With r2SCAN on r2SCAN+rVV10 geometries, we obtain for a surface Cu atom (bonded to 9 Cu, and to F of the adsorbate; 0.1 Å above the adsorbate-free surface's top heavy atom; one of 6 alike) beside intact adsorbed IF5 on clean Cu(111) (coverage 1.14 per nm²) (remark: partly dissociated, with a bond stretched by over 18%) a Cu Bader charge (ground state) of 0.18 e, a Bader charge on Cu in the core-hole state, including the charge of the hole of 0.68 e and a difference between the highest and lowest initial-state Cu 2p3/2 shifts of like atoms of 0.10 eV.